DFT results

BN (space group F-43m), O on N's site next to S on N's site, charge +1, spin 1/2, about Cs symmetry, nucleus: B with 2 N at 1.47 Å and 1 S at 1.70 Å, with the most spin by r²SCAN on HSE06 geometries (remark: this charge is never the stable one; in a test radical the isotropic part was over 25% off the all-electron value) => ¹¹B isotropic HFCC 98.7 MHz, ¹¹B anisotropic hyperfine constant b (A∥ = a + 2b) 39.8 MHz